Computed values

formula, symmetry, case, functional, remark, result
Ti substituting for Si at the coincidence interface of tetragonal WSi2(110) with Ti-terminated TiN(111), -, "on the most open Si position, 1 solute per 0.71 nm², 4:9 surface-cell ratio, 0.2° in-plane rotation, TiN under 1.2% and 0.4% strain", DFT (r2SCAN), "not checked against measurements; an idealized interface, with no sites tried inside the TiN", "solute binding energy relative to a substitutional site in bulk WSi₂, negative if bound -0.57 eV"
zinc-blende GaP, F-43m, "interstitial Au, in the lowest form on its migration path", hybrid DFT (HSE06), a rival form or path lies close; not checked against measurements, "lowest principal value of the force dipole tensor at defect charge q = -1, Fermi level at the top of the valence band (positive when it dilates the crystal) 10.0 eV; middle of the three eigenvalues of the elastic dipole P, charge state q = -1, Fermi level pinned at the VBM, P > 0 for expansion 10.5 eV; maximum eigenvalue of the elastic dipole tensor Pij for q = -1 and EF = E_VBM (positive = expansive) 17.4 eV"
Hf(NMe2)4* on bare Ru(10-10), -, "non-dissociative adsorption, θ = 1.09 nm⁻²", r²SCAN+rVV10, -, "Bader charge on the adsorbate (net, positive for electron loss) 0.06 e; adsorption-induced work function change -1.58 eV"
amorphous Ga-Zn oxide (Ga:Zn = 5:1), -, "O atom (bonded to 3 Ga at 1.83 to 1.95 Å) (the highest in coupling of 3 such), defect-free, quenched sample 4", HSE06 on r²SCAN geometries, such values missed their lab check; a learned potential made the glass, ¹⁷O C_Q 5.59 MHz
o-Hf₀.₅Zr₀.₅O₂(100) on a-SiO₂, -, O atom (bonded to 2 Hf at 2.06 to 2.59 Å and 2 Zr at 2.07 to 2.15 Å; 2.8 Å from the defect's centre; 2.9 Å into the orthorhombic Hf0.5Zr0.5O2 from the interface) at an O vacancy (charge +1; spin moment 1 μB; 4.5 Å into the orthorhombic Hf0.5Zr0.5O2 from the interface) in a stack, PBEsol ΔSCF on HSE06 geometries, atoms' shifts narrowly missed their lab check; one small model of the interface; the alloy is an ordered stand-in; the mean of any spin-split line, "EB(O 1s, with defect) − EB(O 1s, same atom without defect) 0.20 eV"
H/Ge(100)-(2×1) with H-Ge-Ge-H dimers, -, "etch step (*Ge)2Ge(OH)2 + H2O(g) + H2O(g) → (*Ge)Ge(OH)3 + *GeH + H2O(g) (H2O breaking the Ge-Ge back bond, with a second H2O as the proton's relay; once the site has reacted with 1 H2O), A_cell = 1.28 nm²", transition-state theory on HSE06-D3(BJ)//r²SCAN+rVV10, r2SCAN+rVV10 missed its lab check on barriers, "log10 k (k in s⁻¹, reaction from the adsorbed state, 25 °C) -26.8; log10 k (k in s⁻¹, reaction from the adsorbed state, 250 °C) -10.2; log10 k (k in s⁻¹, reaction from the adsorbed state, 600 °C) -1.4"
"bare Si0.5Ge0.5(100), with buckled dimers (p(2×2))", -, "one impact of a neutral 50 eV Ar atom, incident at 55° from the normal, on a line that passes 0.66 Å from Si 3.0 Å below the top and 1.91 Å from Si 1.8 Å below the top, slab at 0 K, depths below the host's highest atom, negative above it", r²SCAN molecular dynamics, "one trajectory, not a mean", change in potential energy ΔU at t = 26.1 fs 2.24 eV; change in potential energy ΔU at t = 30.3 fs 2.16 eV; change in potential energy ΔU at t = 48.3 fs 17.23 eV; change in potential energy ΔU at t = 66.1 fs 9.94 eV; change in potential energy ΔU at t = 116.9 fs 19.86 eV; change in potential energy ΔU at t = 176.5 fs 24.06 eV
ZrHfO₄, "Pc, No. 7", "titanium at the hafnium position paired with yttrium at the hafnium position, polar orthorhombic phase, Hf and Zr in alternate (001) planes, charge 0, spin 1/2, about C1 symmetry, nucleus: Zr with 7 O at 2.03 to 2.29 Å, 2.27 Å from the atom with the most spin", r²SCAN on HSE06 geometries, "not checked against measurements; a lower, rearranged state exists", CQ(⁹¹Zr) -33.8 MHz
single Al adatom at an A-type step on Al(111) with Bi in every other edge site, -, -, RPBE, "the adatom is metastable, as it's lower once it enters or rearranges the surface; the added element's arrangement is assumed", energy at the lower step edge relative to the terrace -0.423 eV
a-InZnO (In:Zn = 2:1), -, "In atom (with a share of the trapped electrons; neighbours O at 2.09, 2.12 and 2.16 Å; nearest metal Zn at 3.31 Å; 3.99 Å from the defect) at interstitial H (charge -1; as a hydroxyl; nearest metals Zn at 2.1 Å, Zn at 2.4 Å, In at 2.7 Å, In at 2.8 Å and In at 2.9 Å)", LAK on r²SCAN geometries, "such values missed their lab check, which had only other elements; a learned potential made the glass; it may ionize in a larger cell; metals trap two of the electrons, and in HSE06 such forms are almost never as stable as charge +1", ¹¹⁵In C_Q 155 MHz; quadrupolar asymmetry parameter ηQ 0.51
baddeleyite (ZrO₂), -, "fluorine at the oxygen position paired with a fluorine interstitial defect, charge +1, spin 1/2, on the O site with 3 Zr at a mean 2.09 Å, about C1 symmetry, nucleus: F with 1 O at 2.09 Å, 3 Zr at 2.18 to 2.63 Å and 1 F at 2.24 Å, part of the defect, 2.09 Å from the atom with the most spin", PBEsol on HSE06 geometries, in a test radical the isotropic part was over 25% off the all-electron value, isotropic ¹⁹F hyperfine coupling constant 157 MHz; anisotropic ¹⁹F hyperfine constant b (A∥ = a + 2b) 293 MHz
SiH₂(ads) → SiH(ads) + H(ads) on Ti₅Si₃(0001) with mixed Si/Ti termination, -, -, harmonic transition-state theory on RPBE//rev-vdW-DF2, "the program warned about an electronic state; the barrier may be too low, as DFT didn't follow the whole path", "200 °C forward rate constant, log10(k/s⁻¹) 10.3; 300 °C forward rate constant, log10(k/s⁻¹) 10.9; 400 °C forward rate constant, log10(k/s⁻¹) 11.3; base-10 logarithm of the per-site reverse rate constant in s⁻¹ at 300 °C and unit coverages 3.6"
"amorphous multicomponent oxide with In, Ga and Zn cations in a mole ratio of 2:1:2", -, "O atom (bonded to 1 In and 3 Zn; to 2 In and 1 Zn without the defect; 2.48 Å from the defect) at an O vacancy with one H 3.5 Å away (charge -1; as H on metal; the missing O was bonded to 2 In and 1 Zn; the metals nearest to the vacant site are In at 1.6 Å, Zn at 1.7 Å, Zn at 1.8 Å, In at 3.6 Å and Zn at 4.0 Å)", LAK on r²SCAN geometries, "such values missed their lab check; a learned potential made the glass; metals trap two of the electrons, and in HSE06 such forms are almost never as stable as charge +1", ¹⁷O C_Q 3.63 MHz
F-43m InP host with gallium incorporated at 1.56% of the indium lattice positions (3.1×10²⁰ cm⁻³), -, "periodically repeated neutral impurity, at the pure host's r2SCAN+rVV10 lattice constants, SOC not included", TASK on r²SCAN geometries, the same calculation in HSE06 missed its lab check, calculated dopant-induced band-gap change ΔEg between host-derived band edges -0.017 eV
gaseous Sn(NCO)4, -, name: tetrakis(isocyanato)tin, binary-encounter-Bethe (BEB) theory on G0W0 levels//ωB97X-D3(BJ), not checked against measurements, "kiz (Maxwellian, Te = 2 eV) 1.8e-16 m³/s; kiz (Maxwellian, Te = 3 eV) 2e-15 m³/s; kiz (Maxwellian, Te = 5 eV) 1.7e-14 m³/s; kiz (Maxwellian, Te = 10 eV) 1.1e-13 m³/s"
"carbon-doped c-BN (F-43m) (C on 1.56% of N sites, 1.3×10²¹ C atoms per cm³)", -, "periodic doping, neutral charge state, lattice vectors held at pristine r2SCAN values, 3m symmetry at the dopant, SOC off", TASK on r²SCAN geometries, "not checked against measurements; another form is close in energy, and other methods may prefer it; one dopant per cell can't show mixed charge states", no. of free carriers per dopant (host conduction or valence band) 0.00